Computed values

Formula  Space group  Case  Method  Remark  Result
α-aluminum(III) oxide  -  defect pair of zinc at the aluminum position and zirconium at the aluminum position (ZnAl–ZrAl), charge +1, spin 1/2, about C1 symmetry, nucleus: O with 3 Al at 1.86 to 1.94 Å and 1 Zn at 2.20 Å, 2.7 Å from the atom with the most spin  r²SCAN on HSE06 geometries  in a test radical the isotropic part was over 25% off the all-electron value  a$_{iso}$(¹⁷O) -5.17 MHz; axial component of the ¹⁷O hyperfine tensor, (A∥ − A$_{iso}$)/2 -5.18 MHz
monoclinic ZrO2  P21/c  Hf on Zr's site next to Mg on Zr's site, charge -1, spin 1/2, about C1 symmetry, nucleus: O with 3 Zr at 2.03 to 2.18 Å, 2.87 Å from the atom with the most spin  r²SCAN on HSE06 geometries  this charge is never the stable one; in a test radical the isotropic part was over 25% off the all-electron value  a$_{iso}$(¹⁷O) -6.89 MHz; axial component of the ¹⁷O hyperfine tensor, (A∥ − A$_{iso}$)/2 -6.82 MHz
monoclinic HfO2  P21/c  Pd on Hf's site, charge -1, spin 1/2, about C1 symmetry, nucleus: O with 3 Hf at 2.14 to 2.25 Å and 1 Pd at 2.16 Å, 2.16 Å from the atom with the most spin  HSE  -  a$_{iso}$(¹⁷O) -10.6 MHz; axial component of the ¹⁷O hyperfine tensor, (A∥ − A$_{iso}$)/2 -3.34 MHz; ¹⁷O C$_Q$ -3.16 MHz; electric field gradient asymmetry parameter 0.22; net spin within the atom's Voronoi cell 0.015 electrons; site-projected net spin of s character (PAW sphere) 0.001 electrons